PBEsol on HSE06 geometries gives a silicon–nitrogen divacancy in β-Si<sub>3</sub>N<sub>4</sub> (space group P6<sub>3</sub>/m) (charge 0, spin 1/2, on the N site with 3 Si at a mean 1.73 Å, about Cs symmetry, nucleus: Si with 4 N at 1.73 to 1.74 Å, 4.04 Å from the atom with the most spin, mean of 2 alike) (remark: the isotropic part lacks core polarization) an A<sub>iso</sub>(²⁹Si) of -2.43 MHz and a ²⁹Si anisotropic hyperfine parameter b (with A∥ = a + 2b) of -0.52 MHz.
r²SCAN on HSE06 geometries predicts that a Co interstitial defect in Si (charge +1, spin 1, about Td symmetry, nucleus: Si with 4 Si at 2.35 to 2.39 Å and 1 Co at 2.43 Å, 2.43 Å from the atom with the most spin, mean of 4 alike) (remark: the isotropic part lacks core polarization) has an A<sub>iso</sub>(²⁹Si) of -11.5 MHz and a ²⁹Si anisotropic hyperfine parameter b (with A∥ = a + 2b) of 1.78 MHz.
DD-PBE0 on HSE06 geometries predicts that a silicon–carbon divacancy in 3C-SiC (3C polytype, charge +1, spin 3/2, about C3v symmetry, nucleus: Si with 3 C at 1.86 to 1.87 Å, 3.78 Å from the atom with the most spin, mean of 3 alike) (remark: a state with opposed spins is lower; not HSE06's ground state; the isotropic part lacks core polarization) has an A<sub>iso</sub>(²⁹Si) of -1.43 MHz and a ²⁹Si anisotropic hyperfine parameter b (with A∥ = a + 2b) of -0.37 MHz.
DD-PBE0 on HSE06 geometries predicts that Al on Si's site next to F on O's site in α-quartz SiO2 (space group P3221) (charge -1, spin 1/2, about C1 symmetry, nucleus: Si with 3 O at 1.63 to 1.65 Å, with the most spin) (remark: this charge is never the stable one; the isotropic part lacks core polarization) has an A<sub>iso</sub>(²⁹Si) of -1257 MHz and a ²⁹Si anisotropic hyperfine parameter b (with A∥ = a + 2b) of -52.7 MHz.